Ba5Ge2N6 [C2/c], manganese on the germanium site (MnGe) / the study of a defect (r2SCAN, against HSE06's band edges) / formation energy of the defect with the Fermi level at mid-gap, under growth conditions that favour it: 0.00 eV / formation energy of the defect on its preferred site (Fermi level at midgap, most favourable chemical potentials): 0.00 eV
Ca5Ga6O14 [Cmc21], interstitial Cl / the study of a defect (r2SCAN, against HSE06's band edges, with one trapped carrier's self-interaction removed) / formation energy of the defect with the Fermi level at mid-gap, under growth conditions that favour it: 2.22 eV / interstitial E_f at E_F = E_g/2 (elemental chemical potential): 0.54 eV
Mg4ZnSe5 [R3m], silver on the zinc site (AgZn) / the study of a defect (r2SCAN+rVV10, against HSE06's band edges, with one trapped carrier's self-interaction removed) / formation energy of the defect with the Fermi level at mid-gap, under growth conditions that favour it: 0.30 eV
Te7O6F30 [R-3], phosphorus on the tellurium site (PTe) / the study of a defect (r2SCAN+rVV10, against HSE06's band edges) / formation energy of the defect with the Fermi level at mid-gap, under growth conditions that favour it: 2.96 eV
IrN2 [P21/c], interstitial Be / the study of a defect (r2SCAN, against HSE06's band edges) / formation energy of the defect with the Fermi level at mid-gap, under growth conditions that favour it: 3.80 eV / interstitial E_f at E_F = E_g/2 (elemental chemical potential): 1.77 eV
tetragonal PdS, interstitial zinc (Zn_i) / the study of a defect (r2SCAN, against HSE06's band edges) / formation energy of the defect with the Fermi level at mid-gap, under growth conditions that favour it: 0.66 eV / interstitial E_f at E_F = E_g/2 (elemental chemical potential): -0.50 eV
hexagonal tungsten bronze-type AlF3, interstitial silicon (Si_i) / the study of a defect (r2SCAN, against HSE06's band edges) / formation energy of the defect with the Fermi level at mid-gap, under growth conditions that favour it: 3.68 eV / interstitial E_f at E_F = E_g/2 (elemental chemical potential): 3.68 eV
BeSnAsP [Cc], indium on the tin site (InSn) / the study of a defect (r2SCAN, against HSE06's band edges) / formation energy of the defect with the Fermi level at mid-gap, under growth conditions that favour it: 0.16 eV